Simulation summary

* bixbyite In2O3 (space group #206), carbon-titanium pair (C_O–Ti_In), in its lowest form at each charge: HSE (remark: not checked against measurements) change in formation energy at a hydrostatic volume change of -1.5% (charge +1, Fermi level at the valence band top) -48 meV, change in formation energy at a hydrostatic volume change of +1.5% (charge +1, Fermi level at the valence band top) 42 meV, change in formation energy at -2% biaxial strain in the (001) plane in the most favourable orientation (charge +1, Fermi level at the valence band top) -176 meV, change in formation energy at +2% biaxial strain in the (001) plane in the most favourable orientation (charge +1, Fermi level at the valence band top) -24 meV, change in formation energy at -1% strain under uniaxial stress along [110] in the most favourable orientation (charge +1, Fermi level at the valence band top) -57 meV, change in formation energy at +1% strain under uniaxial stress along [110] in the most favourable orientation (charge +1, Fermi level at the valence band top) -25 meV
* Ir(CH2CHCH2)(CO)3* → Ir(CH2CHCH)(CO)3* + H* on Ir(111) precovered with 3.1 CH2CHCH2/nm², 1.61 nm² cell: optB88-vdW//rev-vdW-DF2 (remark: the same calculation in rev-vdW-DF2 missed its lab check on clean surfaces' barriers; a bond is so stretched that an adsorbate may be little more than its pieces; a ligand is bound by another atom than usual; the barrier may be far too high, as the path may not begin at the reactant's lowest pose) activation barrier from the adsorbed reactant 0.89 eV
* Mg segregated at the Σ7 (321)[-111] symmetric tilt grain boundary in fcc Rh, one solute atom per 0.81 nm²: GGA-PBEsol (remark: the same calculation in r2SCAN missed its lab check) segregation energy from a substitutional site in bulk Rh (negative if bound) (most stable site) -0.21 eV
* amorphous In-Ga mixed oxide with a molar In-to-Ga ratio of 1:5, O atom (bonded to 2 In and 1 Ga; 3.44 Å from the defect) at interstitial H (charge +1; as a hydroxyl; nearest metals Ga at 2.5 Å, Ga at 2.6 Å, In at 2.8 Å, Ga at 2.8 Å and In at 2.9 Å): HSE06 on r²SCAN geometries (remark: such values missed their lab check; a learned potential made the glass) quadrupole coupling C_Q of ¹⁷O 5.96 MHz
* α-Al2O3 (space group R-3c), Y on Al's site next to interstitial O, in its lowest form at each charge: DD-r²SCAN (remark: the supercell may bias an open shell's anisotropy; not checked against measurements) lowest principal value of the elastic dipole (positive if it expands the crystal) (charge +2, Fermi level at the valence band top) 33.0 eV, middle principal value of the elastic dipole (positive if it expands the crystal) (charge +2, Fermi level at the valence band top) 40.6 eV, highest principal value of the elastic dipole (positive if it expands the crystal) (charge +2, Fermi level at the valence band top) 52.6 eV
* α-cristobalite SiO2(101) with 4.9 single silanols per nm², band of the antisymmetric Ga-C stretch of CH3 bonded to Ga (2 modes per cell) at the reacting site after the step Hf-O-H* + GaMe3 → Hf-O-GaMe2* + CH4 (earlier: HfCl4 binds at O-H and loses Cl as HCl, then H2O replaces the grafted group's Cl with OH, releasing HCl (three times)), 1.6 nm² cell: rev-vdW-DF2 (remark: not checked against measurements; the product may have lower forms; less sure, as it couples to atoms that were held) infrared intensity (per cell, field normal to the surface) 16 km/mol
* monoclinic Ga2O3, lithium-nitrogen pair (Li_Ga–N_O), charge +1, spin 1, on the Ga site with 4 O at a mean 1.84 Å and the O site with 3 Ga at a mean 1.91 Å, about C1 symmetry, nucleus: O with 1 N at 1.27 Å, 1 Li at 1.92 Å and 1 Ga at 1.99 Å, 1.27 Å from the atom with the most spin: r²SCAN on HSE06 geometries quadrupole coupling eQVzz/h of ¹⁷O -9.08 MHz, net spin on the atom (in its Voronoi cell) 0.398 electrons
* amorphous indium gallium zinc oxide with an atomic ratio of In:Ga:Zn = 3:2:1, O atom (neighbours Ga at 1.81 Å (which has 4 O), In at 2.07 Å (5 O), In at 2.13 Å (6 O); 3.73 Å from the defect) at an O vacancy (charge 0; the missing O was bonded to 2 In, 1 Ga and 1 Zn; nearest metals Ga at 1.5 Å, In at 2.1 Å, In at 2.6 Å, Zn at 2.9 Å and Zn at 3.0 Å), 1 eV broadening, energy scale calibrated to ZnO's measured peak: LAK with a full core hole on r²SCAN geometries (remark: not checked against measurements; a learned potential made the glass) peak cross-section of the O K-edge absorption (1st of 2 peaks) 0.79 Mb, peak cross-section of the O K-edge absorption (2nd of 2 peaks) 0.69 Mb
* HfZrO4 (space group Pc), Y on Zr's site next to a vacancy of O, on the O site with 1 Hf + 2 Zr neighbours at a mean 2.11 Å, net spin 1 μB at charge -2 and 0 μB at charge -3: HSE (remark: one charge is never the lowest (negative U); the pair isn't bound at some charges; such barriers missed their lab check, and real ones can be far lower) classical capture barrier from the configuration-coordinate curves (electron capture at charge -2) 0.06 eV, Marcus capture barrier (electron capture at charge -2) 0.06 eV
* reaction Cu(hfac)(vtms)* → Cu(hfac)* + vtms* on Al-terminated θ-CuAl2(001) precovered with 21.9 Cu per nm², 1.83 nm² cell, hfac: hexafluoroacetylacetonate, vtms: vinyltrimethylsilane, SiC5H12: RPBE//rev-vdW-DF2 (remark: the surface itself rearranges; counts from the reactant's rearranged layer; the layer is metastable) energy of the transition state relative to the gas-phase reactant 0.72 eV
* 4H-SiC (space group #186), aluminum-vacancy pair (Al_Si–V_Si), on the hexagonal site of Si and the quasi-cubic site of Si, net spin 2 μB at charge -1 and 3 μB at charge -2: HISS (remark: the same atoms are lower as another defect; the spin is unsure; may be a broken-symmetry spin state; the pair isn't bound at some charges; such values missed their lab check) emission width at 0 K (electron capture at charge -1) 0.33 eV, emission width at 0 K (hole capture at charge -2) 0.34 eV
* aminated monoclinic HfO2(001) with surface densities of 3.8 bridging NH2/nm² and 3.8 bridging OH/nm², band of the O-H stretch of hydrogen-bonded OH bonded to two Hf (the higher in wavenumber of 2 such; one mode per cell) at the reacting site after the step N-H* + MoO2Cl2 → N-MoO2Cl* + HCl, 1.1 nm² cell: r²SCAN+rVV10 (remark: such values missed their lab check in r2SCAN+rVV10; the product may have lower forms) harmonic wavenumber 2965 cm-1, harmonic wavenumber with D in place of H 2164 cm-1
* few-layer MoSe2 (5 layers, AbA BcB AbA CaC AbA stacking order), sites lettered from the bottom, anions in capitals: HSE06 on r²SCAN+rVV10 geometries (remark: not checked against measurements) conduction band minimum relative to the vacuum above (at 0.56 of the way from Γ to K) -3.915 eV, share of the conduction band minimum on layer 1 from the bottom 5 %, share of the conduction band minimum on layer 2 from the bottom 14 %, share of the conduction band minimum on layer 3 from the bottom 31 %, share of the conduction band minimum on layer 4 from the bottom 38 %, share of the conduction band minimum on layer 5 from the bottom 13 %
* initially clean Si(100)-p(2×2) (asymmetric dimers) with 13.5 Br/nm² added, recoil ejection of SiBr3 from the surface, kick along the outward normal to the group SiBr3 as a whole, which has 1 Si-Si bond to the surface and whose Si lies 2.04 Å below the highest atom, 1.18 nm² cell at 0 K, one trajectory after a recoil of 2.562 eV: r²SCAN molecular dynamics gain in potential energy (at 739.12 fs) 2.00 eV
* amorphous indium gallium zinc oxide with an atomic ratio of In:Ga:Zn = 2:1:2, O atom (bonded to 1 In, 1 Ga and 1 Zn; 3.51 Å from the defect) at an O vacancy (charge 0; the missing O was bonded to 1 Ga and 3 Zn; nearest metals Zn at 1.2 Å, Ga at 1.9 Å, Zn at 2.3 Å, Zn at 2.6 Å and Zn at 3.6 Å): r²SCAN (remark: such values missed their lab check; a learned potential made the glass) quadrupole coupling C_Q of ¹⁷O 5.37 MHz, field-gradient asymmetry η 0.39
* Al–F bond scission in AlF* to give Al* and F* on Al-terminated Ni2Al3(10-11): rev-vdW-DF2 (remark: this method puts whole depositions too far uphill) reaction energy (each species adsorbed separately) -0.22 eV
* wurtzite ZnO (space group P63mc), In on Zn's site next to N on O's site, charge 0, C3v symmetry, atom: the defect's N, with 3 Zn and 1 In as neighbours: r²SCAN on-site force constant (stiffest axis, with all other atoms held) 19.4 eV/Å², on-site force constant (middle axis, with all other atoms held) 17.9 eV/Å², on-site force constant (softest axis, with all other atoms held) 17.5 eV/Å²
* formation of Ru(CO)3* and CH2CHCHCH2* from Ru(CH2CHCHCH2)(CO)3* on the (0001) facet of Ru already carrying 1.9 CH2CHCHCH2* per nm², 1.59 nm² cell: r²SCAN+rVV10//rev-vdW-DF2 (remark: the same calculation in rev-vdW-DF2 missed its lab check on clean surfaces' barriers) energy of the transition state relative to the gas-phase reactant -3.56 eV, energy of the transition state less that on the clean surface, both relative to the gas 0.94 eV
* bare AlN(10-10), ordered monolayer of the alcohol C10H5F17O (R-OH → RO* + H*, R = 1H,1H,2H,2H-perfluorodecyl, H* on a surface anion), 3.24 molecules per nm², 1 per cell: rev-vdW-DF2 number of gauche bonds in the tails 0 per cell, mean number of bonds to the surface 1 per molecule, bond length from the molecule's O to the surface's Al 1.74 Å
* Mo(110), with half a layer of O in threefold hollows (2×1), band of the up-and-down vibration of H bonded to three Mo (mixed with the in-plane vibration of H bonded to three Mo; one mode per cell) at the reacting site after the step NH3 → NH2* + H* (NH3 dissociates at a bond to H), 1.1 nm² cell: r²SCAN+rVV10 (remark: the product may have lower forms) share of the named motion in the band 58 %
* W (space group Pm-3n), Cl trapped at a vacancy, the lowest of the inequivalent W sites, Cl next to 8 W, including the vacancy's formation, Cl taken from Cl2 gas: RPBE on rescaled r²SCAN geometries (remark: not checked against measurements) solution energy (without zero-point energy) 4.71 eV, solution energy (with zero-point energy from r2SCAN) 4.73 eV
* InGaZnO4 (space group P2/m), W on In's site next to a vacancy of Ga, with its cations ordered, on the In site with 6 O neighbours at a mean 2.19 Å, net spin 0 μB at charge 0 and 1 μB at charge -1, in a metastable form at charge 0: r²SCAN + one-dimensional multiphonon theory with HSE06 coupling (remark: the same atoms are lower as another defect; one charge would lose its carrier to a band; such values missed their lab check badly, and real capture can be far faster) direct multiphonon capture cross-section at 300 K (electron capture at charge 0) 7.1e-22 cm²
* zinc-blende GaAs (space group F-43m), Sc on Ga's site, charge 0, atom: As with 3 Ga at 2.44 Å and 1 Sc at 2.60 Å, 2.6 Å from the defect: r²SCAN Bader charge of As (ground state) -0.93 e, change in the Bader charge of As (from the perfect crystal) -0.26 e
* gas-phase dissociation PdCl2(tmeda)⁻ → PdCl(tmeda)⁻ (rearranged) + Cl, tmeda: tetramethylethylenediamine: ωB97M-V//ωB97X-D3(BJ) (remark: not checked against measurements) dissociation energy at 0 K 3.83 eV
* a single Ru adatom on one layer of pseudomorphic Pd on Cu(100): transition-state theory on PBEsol with r²SCAN+rVV10's prefactor (remark: not checked against measurements; the adatom is metastable, as it's lower once it enters or rearranges the surface; the adatom is partly embedded, or the surface buckles under it; probably depends on the cell's size; the added element's arrangement is assumed; the prefactor is assumed, and may be tenfold off) rate per path of exchange with a surface atom (25 °C) 51000 s⁻¹, rate per path of exchange with a surface atom (100 °C) 1.9e+06 s⁻¹, rate per path of exchange with a surface atom (250 °C) 1.2e+08 s⁻¹, rate per path of exchange with a surface atom (400 °C) 1.2e+09 s⁻¹
* rutile SnO2 (space group P42/mnm), Al on Sn's site next to In on Sn's site, charge -1, spin 1/2, about Cs symmetry, nucleus: In with 6 O at 2.11 to 2.31 Å, part of the defect, 2.31 Å from the atom with the most spin: HSE (remark: the isotropic part lacks core polarization) isotropic ¹¹⁵In hyperfine coupling a -50.4 MHz, axial ¹¹⁵In hyperfine coupling b (A∥ = a + 2b) -2.06 MHz
* ordered In0.5Ga0.5As, As knock-on, CuAu-ordered zinc blende structure, bonded to 2 Ga and 2 In, 144-atom cell at 0 K, kicked about 3° off [1-1-1], 66° from pointing at a bonded neighbour, on a line that passes 2.3 Å from the As atom 3.7 Å ahead, one trajectory after a recoil of 10.9 eV: PBEsol on r²SCAN geometries (remark: not checked against measurements) energy stored in the relaxed damage 5.16 eV
* ordered ZnSe0.25S0.75 (space group #215), hydrogen interstitial defect, an ordered alloy: G₀W₀@r²SCAN + r²SCAN relaxation energies (remark: a lower state may be missing; the host's gap may be too narrow; not converged with the cell's size; not checked against measurements) transition level above valence band (+1/-1) 2.15 eV
* amorphous In-Zn mixed oxide with a molar In-to-Zn ratio of 1:1, Zn atom (bonded to 4 O; to 5 O without the defect; 2.58 Å from the defect) at an O vacancy holding two H (charge +2; as one H on metal and a hydroxyl; the missing O was bonded to 2 In and 2 Zn; nearest metals Zn at 1.9 Å, In at 2.1 Å, Zn at 2.6 Å, In at 3.0 Å and In at 3.6 Å): r²SCAN (remark: such values missed their lab check; a learned potential made the glass) quadrupole coupling C_Q of ⁶⁷Zn 18.5 MHz, field-gradient asymmetry η 0.67
* GaN, iron-nitrogen pair (Fe_Ga–N_i), charge -1, spin 3/2, about Cs symmetry, nucleus: Ga with 4 N at 1.91 to 1.98 Å, 3.24 Å from the atom with the most spin, mean of 2 alike: PBEsol on HSE06 geometries (remark: the isotropic part lacks core polarization) isotropic ⁶⁹Ga hyperfine coupling a 8.88 MHz, axial ⁶⁹Ga hyperfine coupling b (A∥ = a + 2b) 0.89 MHz
* clean Cu2O(111) surface, C atom (bonded to O and Mo, and to O and 2 Cu of the surface) of intact adsorbed Mo(CO)6, coverage 0.81 per nm²: r²SCAN on r²SCAN+rVV10 geometries (remark: another termination may be more stable; the surface is metastable, as it has a lower form; partly dissociated, with a bond stretched by over 18%; includes a rearrangement of the slab; a bond of the surface opens; less sure, as electrons probably drifted into a level that the hole pulls down) Bader charge of C (with the core hole, counting its charge) 0.27 e, adsorbate's gain of Bader electrons with the core hole (which overstates the charge transfer) 1.08
* wurtzite AlN with substitutional Si (8.33% of cations) and substitutional C (8.33% of anions), stress-free, one quasi-random Al44Si4C4N44 cell, uniform polarization reversal through the layered hexagonal structure: DFT-LDA (remark: the same calculation in r2SCAN+rVV10 missed its lab check; real films switch at far lower fields) intrinsic coercive field from the path's steepest slope (forward) 27.8 MV/cm, intrinsic coercive field from the path's steepest slope (backward) 28.0 MV/cm